Simulation summary

According to r²SCAN on HSE06 geometries, a Mo interstitial defect (Mo_{i}) in diamond cubic Si (space group Fd-3m, no. 227) (charge +1, spin 1/2, about C3v symmetry, nucleus: Si with 4 Si at 2.34 to 2.35 Å, 4.83 Å from the atom with the most spin) (remark: sensitive to the k-mesh; rough, as it's sensitive to the k-mesh; the isotropic part lacks core polarization) has an isotropic ²⁹Si hyperfine coupling a of -34.9 MHz and an axial ²⁹Si hyperfine coupling b (A∥ = a + 2b) of -7.38 MHz.